DFT results

| compound | case | functional | remark | result |
|---|---|---|---|---|
| oxygen atom replacing tin in a free-standing SnO monolayer | - | DFT-HSE06 | the same atoms are lower as another defect; such values missed their lab check | (+/0) CTL above the VBM 0.23 eV; (+/0) CTL below the CBM 3.76 eV; absolute (+1/0) transition level (vacuum level = 0) -5.87 eV; (0/-) CTL above the VBM 1.53 eV; (0/-) CTL below the CBM 2.46 eV; absolute (0/-1) transition level (vacuum level = 0) -4.57 eV |
| silanol-terminated SiO<sub>2</sub> (α-cristobalite, (101) face) with 4.9 single ≡Si–OH sites per nm² | O atom (in Cl2HMoO2; bonded to H and Mo; donating an H bond to O) of the adsorbed product of the step O-MoOCl3* + H2O → O-MoOCl2(OH)* + HCl (earlier: MoOCl4 binds at O-H and loses Cl as HCl), 0.61 nm⁻² coverage | r²SCAN+rVV10 | the product may have lower forms | d(O–H) 0.99 Å; d(O–Mo) 1.83 Å; donated H-bond length (H···O) 1.67 Å; height h above the top non-H atom of the adsorbate-free slab 1.2 Å |
| a-In-Zn-O (cation ratio In:Zn = 5:1) | In atom (bonded to 4 O and 1 H; to 5 O without the defect; 1.99 Å from the defect) at an O vacancy holding one H (charge -1; as H on metal; the missing O was bonded to 3 In; nearest metals In at 1.9 Å, In at 2.0 Å, In at 2.4 Å, In at 2.7 Å and Zn at 4.0 Å) | LAK on r²SCAN geometries | such values missed their lab check, which had only other elements; a learned potential made the glass; the structure isn't a minimum in HSE06; it may ionize in a larger cell; metals trap two of the electrons, and in HSE06 such forms are almost never as stable as charge +1 | ¹¹⁵In NQCC (C_Q) 188 MHz |
| hydrolytic cleavage by H<sub>3</sub>O⁺(aq) of the Si–O bond in Si(OCH<sub>3</sub>)<sub>2</sub>(CH<sub>2</sub>CH<sub>2</sub>CH<sub>3</sub>)-OCH<sub>3</sub> | 3 additional explicit water molecules, 1 M etchant, associative mechanism | r²SCAN-D4/SMD//B3LYP-D4 | this method missed its lab check; probably too high, as the hydronium must stay beside the bond | ΔG‡ at 25 °C (maximum rise in G from the reactants or any prior minimum) 88.2 kJ/mol; log10 of the reaction rate per bond in 1/s from the Eyring equation at 25 °C with 1 M etchant -2.7 |
| gas-phase reaction Zn(NEtMe)2 → ZnH(NEtMe) + MeN=CHMe | - | CCSD(T)//PBE0-D3(BJ) | not checked against measurements | single-step barrier height in enthalpy at 298 K 166.9 kJ/mol |
| the reaction Sc(acac)2* + H* → Sc(acac)* + Hacac* on Sc/Si-terminated ScSi(010) (axes c < a < b) | Hacac: acetylacetone (enol), acac: acetylacetonate | r²SCAN+rVV10//rev-vdW-DF2 | this method puts whole depositions too far uphill; the program warned about an electronic state | reaction energy with each species adsorbed separately 2.65 eV |
| ZnEt2 adsorbed on bare Al(111) | coverage 0.91 per nm², intact | r²SCAN+rVV10 | this method missed its lab check; at best metastable, as a reacted form is lower in r2SCAN+rVV10 | adsorption energy (negative if bound) -0.76 eV |
| Si(100)-(2×1)-H with singly H-terminated dimer atoms | reaction Si-H* + HfCl4 → Si-HfCl3* + HCl (ligand exchange on a hydrogen-ended surface), slab model with a 1.18 nm² lateral cell | transition-state theory on HSE06-D3(BJ)//r²SCAN+rVV10 | not checked against measurements; the products lie above the transition state | log10 of the reaction rate per free site in s⁻¹ from the gas at 1 Torr and 100 °C -11.4; log10 of the reaction rate per free site in s⁻¹ from the gas at 1 Torr and 200 °C -8.6; log10 of the reaction rate per free site in s⁻¹ from the gas at 1 Torr and 300 °C -6.7; log10 of the reaction rate per free site in s⁻¹ from the gas at 1 Torr and 400 °C -5.4; lg(k/s⁻¹), adsorbed state → TS, at 100 °C -8.4; lg(k/s⁻¹), adsorbed state → TS, at 200 °C -3.8 |